Simulation summary

Calculations on Si (Fd-3m) (in tension along [110], other stresses relaxed) with DFT (r2SCAN) yield a σ_true (tension, ε = 15%) of 18.0 GPa, a σ_true (tension, ε = 17.5%) of 19.5 GPa, a σ_true (tension, ε = 20%) of 20.5 GPa, a σ_true (tension, ε = 22.5%) of 20.8 GPa, a σ_true (tension, ε = 25%) of 21.1 GPa and a σ_true (tension, ε = 27.5%) of 20.9 GPa.
Calculations on an ordered alloy with Ca on 1 of 8 Al sites in AlN (P63mc) (wurtzite structure, neutral Al7CaN8 cell of symmetry Cm, in tension along [0001], other stresses relaxed) with DFT-PBEsol (remark: the cell distorts with no load, and only one orientation of that was followed) yield a σ_true (tension, ε = 1%) of 2.63 GPa, a σ_true (tension, ε = 2.5%) of 6.66 GPa, a σ_true (tension, ε = 5%) of 13.4 GPa, a σ_true (tension, ε = 7.5%) of 19.9 GPa, a σ_true (tension, ε = 10%) of 25.5 GPa and a σ_true (tension, ε = 12.5%) of 29.5 GPa.